According to ωB97M-V//PBE0-D3(BJ), the gas-phase reaction Zr(OtBu)4 + HF → ZrF(OtBu)3 + tBuOH (remark: not checked against measurements; the saddle lies below the separated products; the reactants first form a complex; the barrier from the reactants' complex may be much higher) has an activation Gibbs energy ΔG‡ at 298 K and 1 bar for a single step, with separated reactants as the zero of energy of 3 kJ/mol.